Computed values

Task: estimate the HSE06 hybrid DFT result for monoclinic Pb2(C2O4)Cl2 (C2/m, No. 12).
Answer: volume 17.3 Å³/atom

Task: estimate the r2SCANh result for rhombohedral Ba2CaPoO6 (R-3, No. 148).
Answer: net moment 0.00 μB/atom

Task: estimate the HSE06 hybrid DFT result for trigonal LiScTe2 (P-3m1, No. 164).
Answer: computed band gap 1.22 eV

Q: What does r2SCAN+rVV10 give for Na2RuO3 (C2/m)?
A: The largest atomic moment is 1.11 μB, the magnetisation is 0.00 T and the lead of parallel spins over the best other order is -21 meV per magnetic atom.

Q: What does r2SCAN meta-GGA give for monoclinic Ni2SiAs (P21/m, No. 11)?
A: The volume is 13.1 Å³/atom.

Q: What does r2SCAN+rVV10 give for orthorhombic RbPbSbF6 (Imm2, No. 44)?
A: The volume is 17.1 Å³/atom.

Task: estimate the r2SCAN meta-GGA result for orthorhombic Rh2B (Pnma, No. 62).
Answer: density 10.45 g/cm³, energy above competing phases 77 meV/atom, cohesive energy 5.92 eV/atom and states at Fermi level 0.77 per eV per atom

Q: What does r2SCAN meta-GGA give for rhombohedral LuSF (R-3m, No. 166)?
A: The net moment is 0.00 μB/atom.